DFT results

Calculations on AlH2(CH2CHCH2)* on Al-terminated Ni2Al3(10-11) with r2SCAN+rVV10//rev-vdW-DF2 (remark: the same calculation in rev-vdW-DF2 missed its lab check) yield an adsorption energy, with more negative values meaning stronger binding of -2.92 eV and a formation energy relative to Al(s), CH4(g) and H2(g) of 1.59 eV.
Calculations on GaEt3 adsorbed on fluorinated rutile SnO2(110), with 4.7 terminal F and 4.7 bridging F per nm² (coverage 0.78 × 10¹⁴ cm⁻², molecular state) with RPBE-D3//r2SCAN+rVV10 (remark: not checked against measurements; the gap nearly closes, so it's sensitive to the cell and method; depends on the slab's thickness; at best metastable, as a reacted form is lower in r2SCAN+rVV10) yield an Ead (negative values indicate attraction to the surface) of -1.64 eV.
Calculations on CH3CHCHC(CH3)O on η2-CuAl(001), Al/Cu termination, axes chosen so that b < c < a with RPBE//rev-vdW-DF2 (remark: the same calculation in rev-vdW-DF2 missed its lab check) yield an adsorption energy, with more negative values meaning stronger binding of -1.59 eV and a ΔE_form with CH4, H2O and H2 gases as the energy reference of 4.37 eV.
With optB88-vdW//rev-vdW-DF2, we obtain for Ni(iPr-amd)2 adsorbed on Al/Ni-terminated NiAl(110) precovered with 0.6 iPr-amd per nm² (1.64 nm² cell, iPr-amd: N,N'-diisopropylacetamidinate) (remark: the same calculation in rev-vdW-DF2 missed its lab check on clean surfaces; the layer rearranges into a higher form than its reference, and a lower one may exist) an adsorption energy, with more negative values meaning stronger binding of -2.10 eV and a change in adsorbate binding energy from the clean surface (positive = weakened, negative = strengthened) of 0.27 eV.
With r2SCAN+rVV10, we obtain for H2 adsorbed on low-cristobalite SiO2(101) with a surface F density of 4.9 nm⁻² (coverage 0.61 × 10¹⁴ cm⁻², molecular state) (remark: not checked against measurements) an Ead (negative values indicate attraction to the surface) of -0.07 eV.
Calculations on aniline adsorbed on fluorinated monoclinic ZrO2(001), with 7.5 bridging F per nm² (coverage 0.93 × 10¹⁴ cm⁻², molecular state) with ωB97M-V//r2SCAN+rVV10 (remark: not checked against measurements) yield an Ead (negative values indicate attraction to the surface) of -1.63 eV.
With r2SCAN+rVV10//rev-vdW-DF2, we obtain for SiHCl3 on Si-terminated NbSi2(10-12) with a preadsorbed CH3O density of 3.9 × 10¹⁴ cm⁻² (A = 1.53 nm²) (remark: the same calculation in rev-vdW-DF2 missed its lab check on clean surfaces; it may split as it lands) an adsorption energy, with more negative values meaning stronger binding of -0.54 eV.
With optB88-vdW//rev-vdW-DF2, we obtain for CH3CH2I* on p-cymene-precovered Ru(0001) (0.6 cymene/nm²) (1.59 nm² cell, cymene: p-cymene) (remark: the same calculation in rev-vdW-DF2 missed its lab check on clean surfaces) an adsorption energy, with more negative values meaning stronger binding of -1.34 eV.
With HSE06-D3//r2SCAN+rVV10, we obtain for dicobalt hexacarbonyl tert-butylacetylene adsorbed on bare InP(110) (coverage 0.68 × 10¹⁴ cm⁻², molecular state) (remark: the same calculation in r2SCAN+rVV10 missed its lab check) an Ead (negative values indicate attraction to the surface) of -1.02 eV.
Calculations on GeH4 adsorbed on single-layer WS2 without a substrate (coverage 0.72 × 10¹⁴ cm⁻², molecular state) with r2SCAN+rVV10 (remark: not checked against measurements) yield an Ead (negative values indicate attraction to the surface) of -0.18 eV.
With rev-vdW-DF2, we obtain for Si2Cl6 adsorbed on Co/Si-terminated CoSi(100) precovered with 0.6 iPr-dad per nm² (1.56 nm² cell, iPr-dad: 1,4-diisopropyl-1,4-diazabutadiene) (remark: this method missed its lab check on clean surfaces; an adsorbed state may be short-lived) an adsorption energy, with more negative values meaning stronger binding of -1.61 eV.
Calculations on Mo(CO)6 on the bare tantalum (110) surface (coverage 0.81 × 10¹⁴ cm⁻², molecular state) with r2SCAN+rVV10 (remark: this method missed its lab check) yield an Ead (negative values indicate attraction to the surface) of -10.38 eV.
Calculations on TaCl5 on Si-terminated TaSi2(10-12) with a preadsorbed CH3 density of 6.5 × 10¹⁴ cm⁻² (A = 1.53 nm²) with optB88-vdW//rev-vdW-DF2 (remark: the same calculation in rev-vdW-DF2 missed its lab check on clean surfaces; the surface itself rearranges) yield an adsorption energy, with more negative values meaning stronger binding of -0.82 eV.
Calculations on InMe3 adsorbed on fluorinated wurtzite ZnO(0001), with 5.6 bridging F per nm² (coverage 0.92 × 10¹⁴ cm⁻², molecular state) with HSE06-D3//r2SCAN+rVV10 (remark: not checked against measurements; the slab has an unscreened polarization field; at best metastable, as a reacted form is lower in r2SCAN+rVV10; a bond of the surface opens) yield an Ead (negative values indicate attraction to the surface) of -1.42 eV.
Calculations on HfCp(NMe2)3 adsorbed on hydroxylated bixbyite In2O3(111), with 3.4 bridging OH per nm² (coverage 0.56 per nm², intact) with rev-vdW-DF2//r2SCAN+rVV10 (remark: not checked against measurements; a bond of the surface opens) yield an Ead (negative values indicate attraction to the surface) of -1.07 eV.
With HSE06-D3//r2SCAN+rVV10, we obtain for ZnEt2 adsorbed on GaN(0001), with three Cl for every four top Ga atoms (coverage 0.95 per nm², intact) (remark: not checked against measurements; the slab has an unscreened polarization field) an Ead (negative values indicate attraction to the surface) of -0.55 eV.
With r2SCAN+rVV10, we obtain for Si(OEt)4 adsorbed on fluorinated anatase TiO2(101), with 5.2 terminal F and 5.2 bridging F per nm² (coverage 0.86 × 10¹⁴ cm⁻², molecular state) (remark: not checked against measurements; the gap nearly closes, so it's sensitive to the cell and method) an Ead (negative values indicate attraction to the surface) of -0.64 eV.
Calculations on CH3* on Al3Ti(110) (Al-terminated) with 12.1 C per nm² pre-adsorbed (A = 1.4 nm²) with r2SCAN+rVV10//rev-vdW-DF2 (remark: the same calculation in rev-vdW-DF2 missed its lab check on clean surfaces; the surface itself rearranges; the layer rearranges into a lower form than its reference; the search may have missed a lower arrangement of the layer; may include a further rebuilding of the surface) yield an adsorption energy, with more negative values meaning stronger binding of -2.53 eV and a change in adsorbate binding energy from the clean surface (positive = weakened, negative = strengthened) of -0.77 eV.
With rev-vdW-DF2//r2SCAN+rVV10, we obtain for AsH3 adsorbed on amorphous Al2O3 with 7.2 F per nm² (coverage 0.90 per nm², intact) (remark: not checked against measurements; one small patch, and a learned potential made the glass; the surface is metastable, as it has a lower form) an Ead (negative values indicate attraction to the surface) of -0.62 eV.
Calculations on MoCl5 adsorbed on fluorinated bixbyite Y2O3(111), with 3.1 bridging F per nm² (coverage 0.52 per nm², intact) with HSE06-D3//r2SCAN+rVV10 (remark: not checked against measurements) yield an Ead (negative values indicate attraction to the surface) of -3.53 eV.
Calculations on HCHO adsorbed on Rh(111) precovered with 9.9 CO per nm² (1.01 nm² cell) with r2SCAN+rVV10//rev-vdW-DF2 (remark: the same calculation in rev-vdW-DF2 missed its lab check on clean surfaces; the slab's lower magnetic state isn't used) yield an adsorption energy, with more negative values meaning stronger binding of -1.05 eV and a change in adsorbate binding energy from the clean surface (positive = weakened, negative = strengthened) of 0.35 eV.
Calculations on adsorbed HF on the mixed Ru/Si-terminated (110) surface of CsCl-type RuSi with a precoverage of 14.4 F atoms per nm² (A = 0.97 nm²) with rev-vdW-DF2 (remark: this method missed its lab check on clean surfaces; the surface itself rearranges; the layer rearranges into a lower form than its reference; an adsorbed state may be short-lived; the layer has a lower arrangement that the search missed; the search may have missed a lower arrangement of the layer; may include a further rebuilding of the surface; the layer is metastable) yield an adsorption energy, with more negative values meaning stronger binding of -0.31 eV.
With HSE06-D3//r2SCAN+rVV10, we obtain for CO adsorbed on single-layer MoSe2 without a substrate (coverage 0.66 × 10¹⁴ cm⁻², molecular state) (remark: not checked against measurements) an Ead (negative values indicate attraction to the surface) of -0.17 eV.
With rev-vdW-DF2, we obtain for CH3NC(CH3)NCH2 on the mixed aluminum/ruthenium-terminated RuAl (110) surface (remark: this method missed its lab check) an adsorption energy, with more negative values meaning stronger binding of -3.15 eV and a ΔE_form with CH4, NH3 and H2 gases as the energy reference of 2.99 eV.
Calculations on Cl adatom on Al/Rh-terminated RhAl(110) pre-dosed with CH at 7.9 nm⁻² (A = 1.01 nm²) with RPBE//rev-vdW-DF2 (remark: the same calculation in rev-vdW-DF2 missed its lab check on clean surfaces; the surface itself rearranges; the search may have missed a lower arrangement of the layer) yield an adsorption energy, with more negative values meaning stronger binding of -3.27 eV and a change in adsorbate binding energy from the clean surface (positive = weakened, negative = strengthened) of -0.27 eV.
With r2SCAN+rVV10//rev-vdW-DF2, we obtain for NO adsorbed on Mo(110) precovered with 3.6 PF3 per nm² (1.12 nm² cell) (remark: the same calculation in rev-vdW-DF2 missed its lab check on clean surfaces) an adsorption energy, with more negative values meaning stronger binding of -3.83 eV and a change in adsorbate binding energy from the clean surface (positive = weakened, negative = strengthened) of 0.14 eV.
Calculations on Hdmap adsorbed on Al/Cu-terminated θ-CuAl2(101) (Hdmap: 1-dimethylamino-2-propanol) with RPBE//rev-vdW-DF2 (remark: the same calculation in rev-vdW-DF2 missed its lab check) yield an adsorption energy, with more negative values meaning stronger binding of -0.16 eV and a formation energy ΔEf with respect to gaseous CH4, H2O, NH3 and H2 of 5.47 eV.
Calculations on SiMe3(NMe2) adsorbed on bare tetragonal W2N(001), of the β-Mo2N type (coverage 0.68 per nm², intact) with vdW-DF2 (remark: the same calculation in r2SCAN+rVV10 missed its lab check; the surface is metastable, as it has a lower form; at best metastable, as a reacted form is lower in r2SCAN+rVV10) yield an Ead (negative values indicate attraction to the surface) of -1.00 eV.
Calculations on MoO2Br2* on Mo3Si(110) (Si-terminated) with 16.3 O per nm² pre-adsorbed (A = 1.35 nm²) with optB88-vdW//rev-vdW-DF2 (remark: the same calculation in rev-vdW-DF2 missed its lab check on clean surfaces; the surface itself rearranges; the layer rearranges into a lower form than its reference; it may split as it lands; the layer has a lower arrangement that the search missed; the search may have missed a lower arrangement of the layer; may include a further rebuilding of the surface) yield an adsorption energy, with more negative values meaning stronger binding of -2.84 eV.
With r2SCAN+rVV10 in VASP, we obtain for O2 adsorption on the pristine WC(0001) slab with W termination (coverage 1.14 × 10¹⁴ cm⁻², molecular state) (remark: this method missed its lab check; may be in another magnetic state; at best metastable, as a reacted form is lower in r2SCAN+rVV10) an Ead (negative values indicate attraction to the surface) of -0.85 eV.
With vdW-DF2, we obtain for O2 on F-terminated TiN(111), with a full F layer occupying the next N layer's sites (coverage 1.08 × 10¹⁴ cm⁻², molecular state) (remark: not checked against measurements; an idealized termination; a bond of the surface opens) an Ead (negative values indicate attraction to the surface) of -2.13 eV.
With RPBE-D3//r2SCAN+rVV10, we obtain for RuO4 on Si(111) terminated by one Cl atom per surface Si atom (coverage 0.87 × 10¹⁴ cm⁻², molecular state) (remark: not checked against measurements; at best metastable, as a reacted form is lower in r2SCAN+rVV10) an Ead (negative values indicate attraction to the surface) of -0.26 eV.